DFT results

Calculations on a surface Hf atom (bonded to 6 O and H; 1.6 Å below the adsorbate-free surface's top heavy atom; one of 2 alike) beside intact adsorbed SiH4 on hydroxylated m-HfO2(-111) with terminal and bridging OH coverages of 2.3 and 2.3 nm⁻² (at a coverage of 0.76/nm²) with r2SCAN on r2SCAN+rVV10 geometries yield a Bader atomic charge q(Hf) in the electronic ground state of 2.60 e, a QTAIM charge of Hf in the presence of the core hole, including the hole's charge of 2.70 e and a spread of initial-state Hf 4f7/2 binding-energy shifts over like sites (maximum minus minimum) of 0.07 eV.